Calculated properties

* Al8Ca3Ba in P3m1: r2SCAN meta-GGA λ_dip (reflectance) 560 nm, R at the reflectance dip 57 %
* InNa2F5 in Cmcm: r2SCAN meta-GGA effective mass of electrons 0.66 m0
* Sn2CuPd5 in Pbam: r2SCAN meta-GGA stiffness coefficient c44 57.0 GPa, stiffness coefficient c55 62.0 GPa, stiffness coefficient c66 33.9 GPa
* Sn2Nb3Hf3 in R32: r2SCAN meta-GGA ε2 at 0.5 eV excluding the intraband (Drude) term 93, ε2 at 0.75 eV excluding the intraband (Drude) term 46, ε2 at 1 eV excluding the intraband (Drude) term 31, ε2 at 1.25 eV excluding the intraband (Drude) term 23, ε2 at 1.5 eV excluding the intraband (Drude) term 25, ε2 at 2 eV excluding the intraband (Drude) term 22
* Cs3LaEr2Se6 in C2/m: r²SCAN+rVV10 electron mass parallel to the b-axis 0.47 m0, electron effective mass along a direction 6° from [100] 0.48 m0, electron effective mass at 6° from the normal to the ab plane 0.58 m0
* MgCu2O4 in I41/amd: r2SCAN meta-GGA mean Bader basin volume V_Bader of Cu 8.9 Å³, mean Bader basin volume V_Bader of Mg 5.4 Å³, mean Bader basin volume V_Bader of O 13.9 Å³
* Sn5GaMg6 in P2/m: r2SCAN meta-GGA ε2 at 0.5 eV excluding the intraband (Drude) term 66, ε2 at 0.75 eV excluding the intraband (Drude) term 29, ε2 at 1 eV excluding the intraband (Drude) term 11, ε2 at 1.25 eV excluding the intraband (Drude) term 5.9, ε2 at 1.5 eV excluding the intraband (Drude) term 4.0, ε2 at 2 eV excluding the intraband (Drude) term 16
* LiZnCrF6 in P-31c: r²SCAN+U atomic volume 10.5 Å3/atom
* Sn2RhNiBa in I-4m2: r2SCAN meta-GGA absorption cross section per unit volume of a small sphere in water from 400 to 700 nm 24 μm²/μm³, absorption cross section per unit volume of a small sphere in water from 700 to 1350 nm 10 μm²/μm³
* NiPt3Al in Cmcm: r2SCAN meta-GGA calculated band gap 0.00 eV
* Zn2PdTi3 in P4mm: r2SCAN meta-GGA absorption cross section per unit volume of a small sphere in water from 400 to 700 nm 15 μm²/μm³, absorption cross section per unit volume of a small sphere in water from 700 to 1350 nm 4.1 μm²/μm³
* C14H12CuN4O4 in C2/c: r²SCAN+rVV10 stiffness coefficient c11 113 GPa, stiffness coefficient c12 11.3 GPa, stiffness coefficient c13 3.5 GPa, stiffness coefficient c22 21.1 GPa, stiffness coefficient c23 16.7 GPa, stiffness coefficient c33 22.8 GPa